compound; method; remark; result
amorphous Ta86La14 oxide; r2SCAN+rVV10; a learned potential made the glass; "density 7.230 g/cm³; Young's modulus 79.2 GPa; mean coordination of the cations 5.79; mean bond length 2.057 Å; formation energy -3.12 eV/atom"
amorphous Si60Al25Ca15 oxynitride with 33% N; r2SCAN+rVV10; a learned potential made the glass; "density 2.839 g/cm³; Young's modulus 124 GPa; mean coordination of the cations 4.43; mean bond length 1.878 Å; formation energy -2.42 eV/atom"
a-Si-Zr-O-N (cation ratio Si:Zr = 78:22, N/(N+O) = 0.35); DFT-r2SCAN; a learned potential made the glass; static dielectric constant 8.48
a-As–Se–S (33 at.% As, 28 at.% Se and 39 at.% S); r2SCAN+rVV10; a learned potential made the glass; "density 3.519 g/cm³; Young's modulus 13.1 GPa; mean coordination 2.33; mean bond length 2.318 Å; formation energy -0.0291 eV/atom"
a-AlSiYTaOx (Al:Si:Y:Ta = 50:18:18:14); DFT-r2SCAN; a learned potential made the glass; formation energy -3.183 eV/atom
a-ZnWGeSiOx (Zn:W:Ge:Si = 60:20:11:9); r2SCAN+rVV10; a learned potential made the glass; "density 5.501 g/cm³; Young's modulus 66.7 GPa; mean coordination of the cations 4.46; mean bond length 1.905 Å; formation energy -1.95 eV/atom"
a-Ga–Si–Te (12 at.% Ga, 15 at.% Si and 73 at.% Te); r2SCAN+D3; a learned potential made the glass; formation energy -0.0468 eV/atom
a-Si-Al-Ca-O-N (cation ratio Si:Al:Ca = 50:36:14, N/(N+O) = 0.3); r2SCAN with HSE06's shift; a learned potential made the glass; "computed Tauc gap 5.44 eV; refractive index at 633 nm 1.738"